compound	space group	case	theory	average outward displacement of the defect's nearest neighbors [angstrom]	displacement d$_{max}$ of the most displaced host atom [angstrom]
CuFeCl3Br	P1	neutral Cl vacancy (site 3 of 3), 24-atom cell	DFT-PBEsol	1.147	1.508
tetragonal WMo$_3$Ge$_5$Si$_3$	P4mm, no. 99	Si$_\text{Mo}^{×}$ (next to 9 Ge and 1 Si), periodic cell with 48 atoms	DFT-r2SCAN	0.052	0.104